At the r2SCAN level, β-dipotassium carbonate shows an average Bader volume per K atom of 19.1 Å³, an average Bader volume per C atom of 3.6 Å³ and an average Bader volume per O atom of 17.1 Å³. At the r2SCAN level, Au4PtIr3La8 (R-3m, rhombohedral) shows an average Bader volume per La atom of 22.6 Å³, an average Bader volume per Ir atom of 32.4 Å³, an average Bader volume per Pt atom of 32.6 Å³ and an average Bader volume per Au atom of 34.9 Å³. According to r2SCAN, Mg3O2H2F4 (Pnnm, orthorhombic) has an average Bader volume per Mg atom of 4.5 Å³, an average Bader volume per O atom of 15.0 Å³, an average Bader volume per H atom of 1.9 Å³ and an average Bader volume per F atom of 14.2 Å³. According to r2SCAN, AuGeP2 (I-42d, tetragonal) has an average Bader volume per Au atom of 24.0 Å³, an average Bader volume per Ge atom of 17.1 Å³ and an average Bader volume per P atom of 20.9 Å³. At the r2SCAN level, AuNiMn4N2 (P-6m2, hexagonal) shows an average Bader volume per Mn atom of 9.9 Å³, an average Bader volume per Ni atom of 14.9 Å³, an average Bader volume per Au atom of 20.0 Å³ and an average Bader volume per N atom of 10.2 Å³. At the r2SCAN+rVV10 level, C7H8N2O (C2/c) shows an average Bader volume per C atom of 9.5 Å³, an average Bader volume per H atom of 5.8 Å³, an average Bader volume per O atom of 17.7 Å³ and an average Bader volume per N atom of 14.2 Å³. At the r2SCAN+U level, Cu2YF6 (C2/m, monoclinic) shows an average Bader volume per Y atom of 12.1 Å³, an average Bader volume per Cu atom of 11.4 Å³ and an average Bader volume per F atom of 14.5 Å³. According to r2SCAN, ReMnSr2N4 (Pmmn, orthorhombic) has an average Bader volume per Sr atom of 17.6 Å³, an average Bader volume per Mn atom of 13.7 Å³, an average Bader volume per Re atom of 14.2 Å³ and an average Bader volume per N atom of 15.7 Å³. According to r2SCAN, SnGa3Ag (P21/m, monoclinic) has an average Bader volume per Ag atom of 19.2 Å³, an average Bader volume per Ga atom of 19.3 Å³ and an average Bader volume per Sn atom of 25.6 Å³. According to r2SCAN+rVV10, TiRb2At6 (Fm-3m, cubic) has an average Bader volume per Rb atom of 31.5 Å³, an average Bader volume per Ti atom of 11.3 Å³ and an average Bader volume per At atom of 52.4 Å³. According to r2SCAN, Rb3Al2P3O12 (Cmc21, orthorhombic) has an average Bader volume per Rb atom of 26.8 Å³, an average Bader volume per Al atom of 3.5 Å³, an average Bader volume per P atom of 2.8 Å³ and an average Bader volume per O atom of 18.2 Å³. At the r2SCAN+rVV10 level, ordered Cs0.2Rb0.8I (Immm, orthorhombic) shows an average Bader volume per Cs atom of 41.0 Å³, an average Bader volume per Rb atom of 31.2 Å³ and an average Bader volume per I atom of 64.6 Å³. According to r2SCAN, CuLi4H5 (R-3m, rhombohedral) has an average Bader volume per Li atom of 3.3 Å³, an average Bader volume per Cu atom of 12.4 Å³ and an average Bader volume per H atom of 10.3 Å³. According to r2SCAN+rVV10, C6H10O3 (C2/c) has an average Bader volume per C atom of 7.4 Å³, an average Bader volume per H atom of 5.5 Å³ and an average Bader volume per O atom of 15.9 Å³. According to r2SCAN, SrGeP2 (I-42d, tetragonal) has an average Bader volume per Sr atom of 20.2 Å³, an average Bader volume per Ge atom of 16.5 Å³ and an average Bader volume per P atom of 30.3 Å³. At the r2SCAN level, Ga9Zn2Mg3 (Immm, orthorhombic) shows an average Bader volume per Mg atom of 7.3 Å³, an average Bader volume per Zn atom of 16.7 Å³ and an average Bader volume per Ga atom of 21.5 Å³.